Calculated properties

Calculations on La2Pt3 (Fdd2) with r2SCAN meta-GGA yield an absorptive part of the interband relative permittivity at 3 eV of 15 and an absorptive part of the interband relative permittivity at 5 eV of 10.
Calculations on Pt2PdAl (P4/mbm) with r2SCAN meta-GGA yield an absorptive part of the interband relative permittivity at 0.5 eV of 45, an absorptive part of the interband relative permittivity at 0.75 eV of 41, an absorptive part of the interband relative permittivity at 1 eV of 32, an absorptive part of the interband relative permittivity at 1.25 eV of 36, an absorptive part of the interband relative permittivity at 1.5 eV of 28 and an absorptive part of the interband relative permittivity at 2 eV of 24.
With r2SCAN meta-GGA, we obtain for SrSc2Ga4 (Immm) an absorptive part of the interband relative permittivity at 0.5 eV of 26, an absorptive part of the interband relative permittivity at 0.75 eV of 20, an absorptive part of the interband relative permittivity at 1 eV of 25, an absorptive part of the interband relative permittivity at 1.25 eV of 28, an absorptive part of the interband relative permittivity at 1.5 eV of 22 and an absorptive part of the interband relative permittivity at 2 eV of 14.
With r2SCAN+U, we obtain for CaYNiO4 (I4mm) an absorptive part of the interband relative permittivity at 3 eV of 1.6 and an absorptive part of the interband relative permittivity at 5 eV of 0.73.
With r2SCAN meta-GGA, we obtain for Rb2YbNb2O7 (I4/mmm) an absorptive part of the interband relative permittivity at 3 eV of 0.14 and an absorptive part of the interband relative permittivity at 5 eV of 3.8.
Calculations on CoPt4Cu2 (Cmmm) with r2SCAN meta-GGA yield an absorptive part of the interband relative permittivity at 3 eV of 12 and an absorptive part of the interband relative permittivity at 5 eV of 4.8.
Calculations on Li3CdSi (Cmcm) with r2SCAN meta-GGA yield an absorptive part of the interband relative permittivity at 0.5 eV of 11, an absorptive part of the interband relative permittivity at 0.75 eV of 13, an absorptive part of the interband relative permittivity at 1 eV of 13, an absorptive part of the interband relative permittivity at 1.25 eV of 13, an absorptive part of the interband relative permittivity at 1.5 eV of 9.4 and an absorptive part of the interband relative permittivity at 2 eV of 7.3.
Calculations on Zr4GeC2Bi (P-6m2) with r2SCAN meta-GGA yield an absorptive part of the interband relative permittivity at 3 eV of 12 and an absorptive part of the interband relative permittivity at 5 eV of 9.7.
Calculations on Yb2IrIn8 (P4/mmm) with r2SCAN meta-GGA yield an absorptive part of the interband relative permittivity at 0.5 eV of 68, an absorptive part of the interband relative permittivity at 0.75 eV of 64, an absorptive part of the interband relative permittivity at 1 eV of 53, an absorptive part of the interband relative permittivity at 1.25 eV of 49, an absorptive part of the interband relative permittivity at 1.5 eV of 39 and an absorptive part of the interband relative permittivity at 2 eV of 26.
Calculations on Sr2ZnIn2 (Amm2) with r2SCAN meta-GGA yield an absorptive part of the interband relative permittivity at 3 eV of 8.6 and an absorptive part of the interband relative permittivity at 5 eV of 3.8.
Calculations on MgPd5Se (P4/mmm) with r2SCAN meta-GGA yield an absorptive part of the interband relative permittivity at 0.5 eV of 25, an absorptive part of the interband relative permittivity at 0.75 eV of 33, an absorptive part of the interband relative permittivity at 1 eV of 47, an absorptive part of the interband relative permittivity at 1.25 eV of 61, an absorptive part of the interband relative permittivity at 1.5 eV of 46 and an absorptive part of the interband relative permittivity at 2 eV of 18.
With r2SCAN meta-GGA, we obtain for AgAu5Zn8 (I-4) an absorptive part of the interband relative permittivity at 0.5 eV of 139, an absorptive part of the interband relative permittivity at 0.75 eV of 96, an absorptive part of the interband relative permittivity at 1 eV of 66, an absorptive part of the interband relative permittivity at 1.25 eV of 44, an absorptive part of the interband relative permittivity at 1.5 eV of 34 and an absorptive part of the interband relative permittivity at 2 eV of 22.
With r2SCAN meta-GGA, we obtain for LaAuAl4Si2 (R-3m) an absorptive part of the interband relative permittivity at 3 eV of 16 and an absorptive part of the interband relative permittivity at 5 eV of 8.9.
With r2SCAN meta-GGA, we obtain for La2Ni4RhSb3 (P-4m2) an absorptive part of the interband relative permittivity at 0.5 eV of 46, an absorptive part of the interband relative permittivity at 0.75 eV of 30, an absorptive part of the interband relative permittivity at 1 eV of 30, an absorptive part of the interband relative permittivity at 1.25 eV of 25, an absorptive part of the interband relative permittivity at 1.5 eV of 20 and an absorptive part of the interband relative permittivity at 2 eV of 13.
With r2SCAN meta-GGA, we obtain for BaFeZnGa2 (P4/mmm) an absorptive part of the interband relative permittivity at 0.5 eV of 25, an absorptive part of the interband relative permittivity at 0.75 eV of 24, an absorptive part of the interband relative permittivity at 1 eV of 15, an absorptive part of the interband relative permittivity at 1.25 eV of 17, an absorptive part of the interband relative permittivity at 1.5 eV of 17 and an absorptive part of the interband relative permittivity at 2 eV of 22.
With r2SCAN meta-GGA, we obtain for Cu2In2Sn (C2/c) an absorptive part of the interband relative permittivity at 3 eV of 9.6 and an absorptive part of the interband relative permittivity at 5 eV of 3.7.
With r2SCAN meta-GGA, we obtain for LaMgAuZn2 (Imm2) an absorptive part of the interband relative permittivity at 3 eV of 9.0 and an absorptive part of the interband relative permittivity at 5 eV of 5.2.
Calculations on InSnSb (P6_3mc) with r2SCAN+rVV10 yield an absorptive part of the interband relative permittivity at 3 eV of 14 and an absorptive part of the interband relative permittivity at 5 eV of 4.0.
Calculations on Pb2OsO6 (P21/c) with r2SCAN meta-GGA yield an absorptive part of the interband relative permittivity at 3 eV of 7.6 and an absorptive part of the interband relative permittivity at 5 eV of 2.8.
Calculations on Eu3InP3 (Pnma) with r2SCAN+rVV10 yield an absorptive part of the interband relative permittivity at 3 eV of 9.9 and an absorptive part of the interband relative permittivity at 5 eV of 10.
With r2SCAN meta-GGA, we obtain for Sr2Pd2Zn (Immm) an absorptive part of the interband relative permittivity at 3 eV of 6.1 and an absorptive part of the interband relative permittivity at 5 eV of 3.8.
With r2SCAN meta-GGA, we obtain for ScMg5In6 (Immm) an absorptive part of the interband relative permittivity at 0.5 eV of 100, an absorptive part of the interband relative permittivity at 0.75 eV of 66, an absorptive part of the interband relative permittivity at 1 eV of 49, an absorptive part of the interband relative permittivity at 1.25 eV of 43, an absorptive part of the interband relative permittivity at 1.5 eV of 36 and an absorptive part of the interband relative permittivity at 2 eV of 23.
Calculations on Hf2TlC MAX phase with r2SCAN meta-GGA yield an absorptive part of the interband relative permittivity at 3 eV of 12 and an absorptive part of the interband relative permittivity at 5 eV of 9.0.
Calculations on Hf2RuPd (Fm-3m) with r2SCAN meta-GGA yield an absorptive part of the interband relative permittivity at 0.5 eV of 39, an absorptive part of the interband relative permittivity at 0.75 eV of 44, an absorptive part of the interband relative permittivity at 1 eV of 44, an absorptive part of the interband relative permittivity at 1.25 eV of 22, an absorptive part of the interband relative permittivity at 1.5 eV of 20 and an absorptive part of the interband relative permittivity at 2 eV of 8.2.